Computed values

Formula  Space group  Functional  Energy required to release solid K2O [eV per formula unit]
tetragonal K3NbO4  I-42m  r²SCAN  1.40
monoclinic K3SbO4  P2/c  r²SCAN  1.50